Calculated properties

GGA-PBEsol run on tetragonal NiCo2Al3 (#123) (remark: without LO-TO splitting) finished: highest zone-center phonon = 391 cm-1
HSE run on NiAuPb2 (P-3m1), -1.2% biaxial strain in the (10-10) plane (remark: without LO-TO splitting) finished: highest zone-center phonon = 210 cm-1
PET-OMat-S (machine-learned potential) run on Al5AsSb4 (R3m), +3% uniaxial strain along [1-100], other dimensions held (remark: without LO-TO splitting) finished: highest zone-center phonon = 339 cm-1
MACE-MPA-0 (machine-learned potential) run on cubic ScReNi4 (#216) (remark: without LO-TO splitting) finished: highest zone-center phonon = 355 cm-1
GGA-PBEsol run on orthorhombic Ta6Cu3Ag (#38) (remark: without LO-TO splitting) finished: highest zone-center phonon = 205 cm-1
MACE-MPA-0+D3(BJ) (machine-learned potential) run on rhombohedral In2Al5As6Sb (#160), (0001)-plane biaxial strain: -2.25%, cell clamped out of plane (remark: without LO-TO splitting) finished: highest zone-center phonon = 376 cm-1
MACE-MPA-0 (machine-learned potential) run on CrB-type nickel monoboride (remark: without LO-TO splitting) finished: highest zone-center phonon = 694 cm-1
PET-OMAD-S (machine-learned potential) run on orthorhombic SnGeSi4 (#44) (remark: without LO-TO splitting) finished: highest zone-center phonon = 457 cm-1
SOGGA run on K2SnHfSe4 (P2/m), +3.38% shear strain between [100] and [010] (remark: without LO-TO splitting) finished: highest zone-center phonon = 183 cm-1
HSE run on hexagonal Pt2B (#194) (remark: without LO-TO splitting) finished: highest zone-center phonon = 538 cm-1
HSE06+D3 run on monoclinic ordered AlSeCl0.5Br0.5 (#8) (remark: without LO-TO splitting) finished: highest zone-center phonon = 556 cm-1
PET-MAD-S 1.6 (machine-learned potential) run on V2SiMoC4 (P3m1), -1% biaxial strain in the (0001) plane (remark: without LO-TO splitting) finished: highest zone-center phonon = 789 cm-1
GGA-PBEsol run on tetragonal PdGaIn4 (#123) (remark: without LO-TO splitting) finished: highest zone-center phonon = 165 cm-1
GGA-PBEsol run on rhombohedral ordered Cd0.25Mg0.75S (#166) (remark: without LO-TO splitting) finished: highest zone-center phonon = 374 cm-1
SevenNet-l3i5 (machine-learned potential) run on tetragonal Mg2LaZn2 (#139), -3% (110) biaxial strain (remark: without LO-TO splitting) finished: highest zone-center phonon = 262 cm-1
GGA-PBEsol run on orthorhombic Al3As2Sb (#44) (remark: without LO-TO splitting) finished: highest zone-center phonon = 350 cm-1